| crystal | symmetry | method | remark | excess enthalpy over a mechanical mixture of I-4m2 RbLiCdS2 and I-4m2 RbLiCdSe2 [meV per atom] |
|---|---|---|---|---|
| monoclinic Cd2Li2Rb2S3Se | C2, No. 5 | optB88-vdW | doubtful: it includes the strain energy of another functional's geometry | 3.027 |